1. reaction Ir(MeCp)(chd)* → Ir(chd)* + (MeCp)* on Ir(111) precovered with 5.6 NH per nm², 1.61 nm² cell, chd: 1,3-cyclohexadiene: optB88-vdW//rev-vdW-DF2 (remark: the same calculation in rev-vdW-DF2 missed its lab check on clean surfaces' barriers; the layer has a lower arrangement that the search missed; the search may have missed a lower arrangement of the layer; the clean surface's value is doubtful; DFT didn't follow the whole path; it binds differently on the clean surface) difference in gas-referenced transition-state energy between the covered and clean surfaces (covered − clean) 1.46 eV
2. GeS2 with an amorphous structure, one HCl molecule, at the transition state in the bottleneck of one simulation cell, centered 2.56 Å from the nearest atom of the unperturbed glass, shortest contact H···S 1.97 Å: r²SCAN+rVV10 (remark: a learned potential made the glass; for the intact gas, which may also react with the glass) QTAIM charge of the molecule -0.06 e, molecular bond distance d_mol 1.325 Å, largest shift in position of a host atom 0.68 Å, deformation energy of the glass 0.44 eV
3. non-crystalline In–Ga–Zn oxide with [In]:[Ga]:[Zn] = 1:1:2, In atom (with a share of the trapped electrons; neighbours O at 2.16, 2.18, 2.19 and 2.38 Å; nearest metal In at 2.86 Å; 2.07 Å from the defect) at an O vacancy with one H 3.1 Å away (charge -1; as H on metal; the missing O was bonded to 1 In, 1 Ga and 2 Zn; the metals nearest to the vacant site are In at 1.7 Å, In at 2.1 Å, Zn at 2.2 Å, Ga at 2.7 Å and Zn at 3.2 Å): r²SCAN ΔSCF (remark: not checked against measurements; a learned potential made the glass; metals trap two of the electrons, and in HSE06 such forms are almost never as stable as charge +1; includes a lasting rearrangement of the glass; without the cell's charged background, about 0.2 eV higher per unit of positive charge) In 3d BE shift vs. mean In BE of the defect-free film -0.34 eV
4. a free-standing (010) film of 5 cation layers cut from antipolar orthorhombic (Pbca) Hf0.5Zr0.5O2, indexed on a 10.0 × 5.2 × 5.1 Å cell, Hf and Zr in alternate planes, bare: PBEsol on r²SCAN+rVV10 geometries (remark: not checked against measurements; it may have no barrier to the lower form; only metastable) surface energy γ (mean of both faces) 1.69 J/m², ΔE vs. bulk monoclinic (P21/c) 577.4 meV per cation, magnitude of the vacuum-level step across the film 0.80 eV
5. indium(III) phosphide, pair made of P on the In site and In-site Sn, charge +1, Cs symmetry, local vibrational mode: the 9th highest of 11, in a phonon gap: r2SCAN mode kinetic energy fraction on the defect P 0.76, fraction of the mode's kinetic energy on one P atom 2.26 Å from the defect P (largest among 3 such atoms) 0.03, mode kinetic energy fraction on the 2nd largest contributor of the 3 P neighbors 2.26 Å from the defect's P 0.03, mode kinetic energy fraction on the 3rd largest contributor of the 3 P neighbours 2.26 Å from the defect's P 0.03, fractional contribution to the mode kinetic energy from an In atom in the neighbourhood of the defect 0.02, angle of the mode eigenvector to a ⟨111⟩ axis at the defect's phosphorus atom 1 °
6. non-crystalline In–Ga–Zn oxide with [In]:[Ga]:[Zn] = 2:3:1, Ga atom (neighbours O at 1.80, 1.85, 1.85 and 1.86 Å; nearest metal In at 2.98 Å; 3.42 Å from the defect) at an O vacancy (charge +2; the missing O was bonded to 2 Ga and 1 Zn; nearest metals Ga at 1.7 Å, Ga at 2.3 Å, Zn at 2.5 Å, Ga at 3.4 Å and Zn at 3.7 Å): r2SCAN (remark: not checked against measurements; a learned potential made the glass; includes a lasting rearrangement of the glass; without the cell's charged background, about 0.2 eV higher per unit of positive charge; with the core hole its sign may differ) Ga 1s XPS binding energy shift (initial-state approximation) referenced to the mean of all Ga sites in the defect-free film 0.01 eV, initial-state gallium 1s core-electron binding energy minus that of the same atom without the defect -0.29 eV
7. SiO2 on pseudomorphic Si0.75Ge0.25(001) with the in-plane lattice constant of Si, Si dangling bond (backed by two Si and one Ge, a centre of the Pb family) near the interface, 0.9 Å into the Si0.75Ge0.25 from interface 1, total charge 0, reaction: Si-F + H2O → Si-OH + HF: HSE06 (remark: one path at one site in one model; the reactants have a lower arrangement; not checked against measurements) forward reaction barrier 0.85 eV, energy of reaction (final minus initial state) -0.11 eV
8. amorphous In-Ga oxide (In:Ga = 3:1), Ga atom (bonded to 5 O; 3.33 Å from the defect) at an O vacancy holding one H (charge +1; as H on metal; the missing O was bonded to 3 In; nearest metals In at 2.2 Å, In at 2.5 Å, In at 2.6 Å, In at 2.8 Å and Ga at 3.0 Å): r2SCAN (remark: not checked against measurements; a learned potential made the glass; without the cell's charged background, about 0.2 eV higher per unit of positive charge; with the core hole its sign may differ) Ga 1s XPS binding energy shift (initial-state approximation) referenced to the mean of all Ga sites in the defect-free film 0.00 eV, initial-state gallium 1s core-electron binding energy minus that of the same atom without the defect -0.07 eV